formula & space group & system & theory & remark & net magnetic moment μ [μ_B/atom] \\
\hline
(10-10)-oriented ZrFeSb surface & P6$_3$mc, No. 186 & 11.2 Å slab & HSE & - & 0.70 \\
(110)-oriented inverse Heusler Fe$_2$CoSi surface & - & 5.9 Å slab & HSE & - & 1.80 \\
NiSb2O6 & P42/mnm & (100) surface, 9.3 Å film & GGA-PBEsol & - & 0.22 \\
(11-20)-oriented SmCuSi surface & P6$_3$/mmc, No. 194 & 4.1 Å slab & GGA-PBEsol & - & 1.88 \\
TlCoCl3 & P63/mmc & (10-10) surface, 11.7 Å film & GGA-PBEsol & - & 0.60 \\
(100)-oriented IrCo$_7$Ni$_2$ surface & C2/m, No. 12 & 6.2 Å slab & r²SCAN & - & 1.54 \\
SrMnZrN3 & - & (110) film, about 9 Å thick (on the ordered crystal's own axes), with Ba for the outermost Sr & HISS & - & 0.28 \\
CuNiCo$_6$Al$_4$ & I4/mmm, No. 139 & - & HSE12s & doubtful: the cell isn't fully relaxed & 0.96 \\
ZrTiSn & I4/mmm & (001) surface, 7.8 Å film & GGA-PBEsol & - & 0.15 \\
(100)-oriented CrFeCo$_2$ surface & I-4m2, No. 119 & 3.5 Å slab & HSE & - & 2.76 \\
BaCoF6 & R-3m & - & HSE & - & 0.62 \\
(10-10)-oriented Ta$_2$Mn$_3$Si surface & P6$_3$/mmc, No. 194 & 12.5 Å slab & HSE & doubtful: the cells may be in different spin or electronic states, so their differences needn't come from the stated change & 1.10 \\
Mn$_3$Fe$_8$Si$_5$ & Pm-3m, No. 221 & - & TM & - & 0.56 \\
Cr4AgZnTe8 & F-43m & - & GGA-PBEsol & - & 0.82 \\
Co2Pt2Ni5 & C2/m & - & WC & - & 0.86 \\
HfVSe$_3$Te & Pm, No. 6 & - & mTASK & - & 0.22 \\
(001)-oriented Ni$_8$Al surface & I4/mmm, No. 139 & 3.5 Å slab & r²SCAN & - & 0.55 \\
Co$_2$PtNi$_2$ & I4/mmm, No. 139 & - & GGA-PBEsol & - & 0.98 \\
(110)-oriented Heusler Ni$_2$MnIn surface & - & 4.2 Å slab & AM05 & - & 1.12 \\
Fe$_7$Ni$_2$ & - & thin (0001)-oriented layer, around 7 Å thick, {111} surface in the parent cubic setting, substitutional Co on the outermost Fe sites & HISS & - & 2.39 \\
Fe$_6$Ga & C2/m, No. 12 & - & r²SCAN & - & 2.18 \\
VPtSe₃Te & Pm, no. 6 & atomically thin sheet, 2L & HSE03 & - & 0.17 \\
Ir$_6$NiGa$_5$ & - & thin (001)-oriented layer, slab thickness ca. 13 Å, Miller indices {110} referred to the underlying cubic lattice & HSE & - & 0.16 \\
KRuO4 & I41/a & (100) surface, 8.5 Å film & r²SCAN & - & 0.17 \\
(100)-oriented Mg$_4$NiO$_5$ surface & C2/m, No. 12 & 12.8 Å slab & vdW-DF2 & - & 0.21 \\
KAgReBr$_3$Cl$_3$ & P1, No. 1 & - & GGA-PBEsol & - & 0.33 \\
(10-11)-oriented Co$_3$Al$_4$ surface & R-3m, No. 166 & 3.4 Å slab & HSE & - & 0.61 \\
(100)-oriented MnPt$_2$Cu$_6$ surface & C2/m, No. 12 & 10.5 Å slab & HSE & not the ground state & 0.50 \\
(10-11)-oriented TiPt$_2$Al$_4$ surface & R-3m, No. 166 & 10.9 Å slab & DFT-LDA & - & 0.00 \\
SrMn$_2$F$_6$ & C2/m, No. 12 & - & HSEsol & not the ground state & 1.11 \\
(11-20)-oriented Co$_3$NiCu$_2$ surface & P-6m2, No. 187 & 4.9 Å slab & HISS & - & 1.11 \\
K$_2$CuO$_2$ & I4/mmm, No. 139 & - & OFR2 & - & 0.20 \\